DFT results

Crystal  Space group  Theory  Plasma frequency ω_p [eV]  rms band velocity at the Fermi level [×10⁵ m/s]  Resistivity–mean free path product (ρλ) [×10⁻¹⁶ Ω m²]  Plasma frequency along the direction where it is lowest [eV]  Highest plasma frequency ω_p in any direction [eV]  ρ_0λ along the best axis [×10⁻¹⁶ Ω m²]
Y4Zn  C2/m, no. 12  r2SCAN  1.99  2.34  31.9  1.27  2.63  19.8
YPdPt2Ge2  P-3m1, no. 164  r2SCAN  4.98  6.80  15.6  1.77  5.97  11.2
HfNb3  Immm, no. 71  r2SCAN  6.25  4.45  6.09  5.72  7.03  4.62
YSc5Rh6  Cmmm  r2SCAN  4.44  6.60  17.4  4.32  4.54  16.8
Sr2Pd4InGa3  P-4m2, no. 115  r2SCAN  4.82  6.14  13.7  3.78  5.27  11.1
MgCoGe  Pnma, no. 62  r2SCAN  1.62  2.06  41.7  1.45  1.76  38.2
CoZnSn  Pnma  r2SCAN  3.04  3.27  19.0  2.41  3.96  11.2
Co6Ni5Ir  Cmmm, no. 65  r2SCAN  5.50  4.05  8.65  5.34  5.62  8.18